- LiGaMo2O8 (space group P-1): r2SCAN meta-GGA m*_DOS (electrons) 9.4 m_e, CB effective density of states at room temperature 7.2e+20 cm⁻³, energy separation between the two lowest conduction bands 0.06 eV, effective mass of a hole (m*h) 19 m_e, hole DOS mass mdh 16 m_e, effective density of states in the valence band at room temperature 1.6e+21 cm⁻³
- phosphorus (space group P-3m1): r²SCAN+rVV10 m*_DOS (electrons) 1.2 m_e, CB effective density of states at room temperature 3.4e+19 cm⁻³, energy separation between the two lowest conduction bands 1.75 eV, effective mass of a hole (m*h) 0.56 m_e, hole DOS mass mdh 2.1 m_e, effective density of states in the valence band at room temperature 7.5e+19 cm⁻³; vs lab value: P (black phosphorus, Cmce): hole mass 0.436 m_e (single crystal, cyclotron mass, field perpendicular to ab plane, 10.4 meV, cyclotron resonance)
- cesium potassium palladium telluride (CsKPdTe2) (space group Imm2): r²SCAN+rVV10 m*_DOS (electrons) 2.0 m_e, CB effective density of states at room temperature 7.1e+19 cm⁻³, energy separation between the two lowest conduction bands 2.21 eV, effective mass of a hole (m*h) 0.68 m_e, hole DOS mass mdh 0.94 m_e, effective density of states in the valence band at room temperature 2.3e+19 cm⁻³
- KLi6BiO6 (space group R-3m): r2SCAN meta-GGA m*_DOS (electrons) 0.55 m_e, CB effective density of states at room temperature 1e+19 cm⁻³, energy separation between the two lowest conduction bands 4.39 eV, effective mass of a hole (m*h) 1.7 m_e, hole DOS mass mdh 5.1 m_e, effective density of states in the valence band at room temperature 2.9e+20 cm⁻³